Calculated properties

monoclinic gallium sesquioxide, tin substitutional on gallium neighboring a zinc substitutional on gallium (Sn_Ga–Zn_Ga), charge +1, spin 1/2, on the Ga site with 4 O at a mean 1.84 Å and the Ga site with 6 O at a mean 2.00 Å, about Cs symmetry, nucleus: Ga with 6 O at 1.88 to 2.10 Å, 4.36 Å from the atom with the most spin, mean of 2 alike
functional: DD-PBE0 on HSE06 geometries
remark: the sign means little, as η is near 1
quadrupole coupling eQVzz/h of ⁶⁹Ga: 16.8 MHz

hexagonal gallium mononitride, sulfur substitutional on nitrogen neighboring a vacancy on the gallium sublattice (S_N–V_Ga), charge +1, spin 3/2, about C3v symmetry, nucleus: Ga with 4 N at 1.93 to 1.94 Å, 1.93 Å from the atom with the most spin, mean of 6 alike
functional: r²SCAN on HSE06 geometries
remark: the ground state is unsure
quadrupole coupling eQVzz/h of ⁶⁹Ga: 8.93 MHz
net spin on the atom (in its Voronoi cell): -0.007 electrons